First-principles data

[r2SCAN with HSE06 band edges] zinc-blende BP in F-43m, interstitial N, with the pure elements as reservoirs (remark: a lower state may be missing; not checked against measurements): formation energy with the Fermi level at midgap = 3.65 eV, ground-state defect charge for E_F − E_V = E_g/2 = 1 e
[r2SCAN with HSE06 band edges] zinc oxide, Ru in an interstitial position, using elemental reference phases for the atomic chemical potentials (remark: a lower state may be missing; not checked against measurements): formation energy with the Fermi level at midgap = 3.82 eV, ground-state defect charge for E_F − E_V = E_g/2 = 2 e
[rev-vdW-DF2 with HSE06 band edges] zinc-blende cadmium sulfide in F-43m, Al-for-Cd substitution, using elemental reference phases for the atomic chemical potentials (remark: not checked against measurements): formation energy with the Fermi level at midgap = -1.62 eV, ground-state defect charge for E_F − E_V = E_g/2 = 1 e
[DFT-HSE06] ferroelectric orthorhombic zirconia, C in an interstitial position, using elemental reference phases for the atomic chemical potentials (remark: a lower state may be missing; not checked against measurements): formation energy with the Fermi level at midgap = 4.50 eV, ground-state defect charge for E_F − E_V = E_g/2 = 4 e, charge-state +4 formation energy (E_F at the VB maximum) = -6.55 eV, charge-state +2 formation energy (E_F at the VB maximum) = -0.82 eV, charge-state 0 formation energy (E_F at the VB maximum) = 6.00 eV, charge-state -1 formation energy (E_F at the VB maximum) = 9.50 eV
[DFT-HSE06] zinc-blende GeSi, Cd-for-Si substitution, using elemental reference phases for the atomic chemical potentials (remark: not checked against measurements): formation energy with the Fermi level at midgap = 2.08 eV, ground-state defect charge for E_F − E_V = E_g/2 = -1 e, charge-state +1 formation energy (E_F at the VB maximum) = 2.12 eV, charge-state 0 formation energy (E_F at the VB maximum) = 2.20 eV, charge-state -1 formation energy (E_F at the VB maximum) = 2.62 eV, charge-state -2 formation energy (E_F at the VB maximum) = 3.35 eV
[rev-vdW-DF2 with HSE06 band edges] cuprite cuprous oxide, Cr in an interstitial position, using elemental reference phases for the atomic chemical potentials (remark: a lower state may be missing; not checked against measurements): formation energy with the Fermi level at midgap = 2.15 eV, ground-state defect charge for E_F − E_V = E_g/2 = 0.00 e
[DFT-HSE06] molybdenite (molybdenum disulfide) in P63/mmc, Ta in an interstitial position, using elemental reference phases for the atomic chemical potentials (remark: a lower state may be missing; a hybrid suits this metal reservoir poorly; not checked against measurements): formation energy with the Fermi level at midgap = 3.58 eV, ground-state defect charge for E_F − E_V = E_g/2 = 2 e, charge-state +3 formation energy (E_F at the VB maximum) = 1.98 eV, charge-state +2 formation energy (E_F at the VB maximum) = 2.13 eV, charge-state +1 formation energy (E_F at the VB maximum) = 3.18 eV, charge-state -1 formation energy (E_F at the VB maximum) = 5.51 eV
[rev-vdW-DF2 with HSE06 band edges] gallium nitride, F-for-N substitution, using elemental reference phases for the atomic chemical potentials (remark: not checked against measurements): formation energy with the Fermi level at midgap = -1.40 eV, ground-state defect charge for E_F − E_V = E_g/2 = 2 e